MnFe6Co in P4/mmm, P4/mmm order with 100% unlike pairs | PET-OMat-S (machine-learned potential) | energy difference ΔE with respect to the P4/mmm arrangement having 0% dissimilar-atom pairs: 6.766 meV atom⁻¹